DFT results

When ordered Zr0.75Hf0.25O2 [Pmm2] (under uniaxial strain of -0.75% in the [100] direction) is calculated with DFT (PBEsol), the total energy per atom referenced to zero strain is 0.508 meV atom⁻¹ and the uniaxial tensile stress (negative in compression) is -1.816 GPa.

When naquite (iron monosilicide) (+0.5% equibiaxial strain in (111)) is calculated with DFT (PBE), the total energy per atom referenced to zero strain is 0.762 meV atom⁻¹ and the average in-plane stress (tensile positive) is 2.279 GPa.